DFT results

With WC, we obtain for the (110) surface of TiHfCN [P4/mmm] (8.9 Å film) a workfunction of 3.20 eV. Calculations on the (10-10) face of 1T-LiTiS2 (11.7 Å thin film) with DFT (PBEsol) yield a workfunction of 4.60 eV. With DFT (PBEsol), we obtain for the (001) face of GdN [Fm-3m] (14.8 Å thin film) a workfunction of 2.85 eV. With optB88-vdW, we obtain for the (110) face of MnFeNi2 [Pmmm] (8.3 Å thin film) a workfunction of 4.48 eV. With revPBE, we obtain for a (001)-oriented slab of AuSn4 (ca. 10 Å thick) a workfunction of 4.21 eV. With DFT (PBEsol), we obtain for the (001) face of PtPdZn2 [Cmcm] (4.0 Å thin film) a workfunction of 4.72 eV. Calculations on the (100) face of E-phase TiNiSi (12.3 Å thin film) with DFT-LDA yield a workfunction of 4.78 eV. Calculations on the (001) face of orthorhombic NiGe (5.8 Å thin film) with DFT (PBEsol) yield a workfunction of 4.33 eV.